Calculated properties

| Formula | Case | Functional | Remark | Stable charge across the gap of orthorhombic Hf0.5Zr0.5O2 [e] |
|---|---|---|---|---|
| oxygen-vacancy–fluorine complex near the interface of o-Hf0.5Zr0.5O2(100) grown on a-SiO2 | within orthorhombic-phase Hf0.5Zr0.5O2 at a distance of 1.8 Å from interface 2 | hybrid DFT (HSE06) | one site in one model; shallow levels aren't counted | 1 |